4H-CSi (P6_3mc), C interstitial, lowest-energy configuration for each charge state | DFT-r2SCAN (remark: the spin is unsure; not checked against measurements) | lowest principal value of the force dipole tensor at defect charge q = 0 (positive when it dilates the crystal): 11.1 eV | second-largest principal component of the elastic dipole tensor for charge state 0 (positive if the defect expands the lattice): 13.4 eV | largest eigenvalue of the defect force-dipole tensor at charge 0 (positive when the defect expands the lattice): 32.3 eV
Si, complex of a substitutional In impurity and Co in an interstitial position, lowest-energy configuration for each charge state | DD-r2SCAN | lowest principal value of the force dipole tensor at defect charge q = 0 (positive when it dilates the crystal): 7.2 eV | second-largest principal component of the elastic dipole tensor for charge state 0 (positive if the defect expands the lattice): 7.2 eV | largest eigenvalue of the defect force-dipole tensor at charge 0 (positive when the defect expands the lattice): 11.1 eV
β-N4Si3, Ti in an interstitial position, lowest-energy configuration for each charge state | DD-r2SCAN (remark: the supercell may bias an open shell's anisotropy; not checked against measurements) | minimum eigenvalue of the elastic dipole tensor P(q = +2), electron chemical potential at the VBM (positive for a defect that expands the host): 0.9 eV | elastic dipole tensor, middle principal component, q = +2, EF at VBM, positive if the defect expands the lattice: 6.6 eV | maximum eigenvalue of the elastic dipole tensor Pij for q = +2 and EF = E_VBM (positive = expansive): 6.6 eV
α-Al2O3 (R-3c), vacancy of O, in its lowest form at each charge | DFT-r2SCAN (remark: not checked against measurements) | minimum eigenvalue of the elastic dipole tensor P(q = +2), electron chemical potential at the VBM (positive for a defect that expands the host): -0.1 eV | elastic dipole tensor, middle principal component, q = +2, EF at VBM, positive if the defect expands the lattice: 1.2 eV | maximum eigenvalue of the elastic dipole tensor Pij for q = +2 and EF = E_VBM (positive = expansive): 17.1 eV
AlN, H in an interstitial position, in the most stable geometry along its diffusion pathway | DFT-r2SCAN (remark: a rival form or path lies close; not checked against measurements) | minimum eigenvalue of the elastic dipole tensor P(q = +1), electron chemical potential at the VBM (positive for a defect that expands the host): 3.5 eV | elastic dipole tensor, middle principal component, q = +1, EF at VBM, positive if the defect expands the lattice: 3.5 eV | maximum eigenvalue of the elastic dipole tensor Pij for q = +1 and EF = E_VBM (positive = expansive): 13.5 eV
alpha-quartz O2Si (P3_221), H in an interstitial position, lowest-energy configuration for each charge state | DD-r2SCAN (remark: not checked against measurements) | minimum eigenvalue of the elastic dipole tensor P(q = +1), electron chemical potential at the VBM (positive for a defect that expands the host): -1.6 eV | elastic dipole tensor, middle principal component, q = +1, EF at VBM, positive if the defect expands the lattice: 0.1 eV | maximum eigenvalue of the elastic dipole tensor Pij for q = +1 and EF = E_VBM (positive = expansive): 0.6 eV
ordered Hf0.5Zr0.5O2 (Pc), complex of N replacing O and Si replacing Hf, ordered alloy, lowest-energy configuration for each charge state | DD-r2SCAN (remark: not checked against measurements) | minimum eigenvalue of the elastic dipole tensor P(q = +3), electron chemical potential at the VBM (positive for a defect that expands the host): -9.3 eV | elastic dipole tensor, middle principal component, q = +3, EF at VBM, positive if the defect expands the lattice: -1.0 eV | maximum eigenvalue of the elastic dipole tensor Pij for q = +3 and EF = E_VBM (positive = expansive): 1.7 eV
m-HfO2, complex of N replacing O and Cu in an interstitial position, lowest-energy configuration for each charge state | DFT-r2SCAN (remark: not checked against measurements) | lowest principal value of the force dipole tensor at defect charge q = 0 (positive when it dilates the crystal): 6.8 eV | second-largest principal component of the elastic dipole tensor for charge state 0 (positive if the defect expands the lattice): 8.8 eV | largest eigenvalue of the defect force-dipole tensor at charge 0 (positive when the defect expands the lattice): 14.6 eV
Cu, Cr–vacancy pair, in the most stable geometry along its diffusion pathway | RPBE (remark: a rival form or path lies close; the same calculation in PBEsol missed its lab check) | lowest principal value of the force dipole tensor (positive when it dilates the crystal): -1.4 eV | intermediate eigenvalue of the elastic dipole tensor (positive for lattice expansion): -0.2 eV | maximum eigenvalue of the elastic dipole tensor Pij (positive = expansive): 0.5 eV
MgO, N in an interstitial position, in the most stable geometry along its diffusion pathway | DFT-HSE06 (remark: a rival form or path lies close; not checked against measurements) | minimum eigenvalue of the elastic dipole tensor P(q = -1), electron chemical potential at the VBM (positive for a defect that expands the host): 11.1 eV | elastic dipole tensor, middle principal component, q = -1, EF at VBM, positive if the defect expands the lattice: 22.1 eV | maximum eigenvalue of the elastic dipole tensor Pij for q = -1 and EF = E_VBM (positive = expansive): 22.7 eV
GaN, complex of As replacing N and As replacing N, lowest-energy configuration for each charge state | DFT-HSE06 (remark: not checked against measurements) | lowest principal value of the force dipole tensor at defect charge q = 0 (positive when it dilates the crystal): 41.3 eV | second-largest principal component of the elastic dipole tensor for charge state 0 (positive if the defect expands the lattice): 42.6 eV | largest eigenvalue of the defect force-dipole tensor at charge 0 (positive when the defect expands the lattice): 44.9 eV
L12 Al3Sc (Pm-3m), W replacing Al | DFT-PBEsol (remark: not checked against measurements) | lowest principal value of the force dipole tensor (positive when it dilates the crystal): -0.3 eV | intermediate eigenvalue of the elastic dipole tensor (positive for lattice expansion): -0.3 eV | maximum eigenvalue of the elastic dipole tensor Pij (positive = expansive): 4.0 eV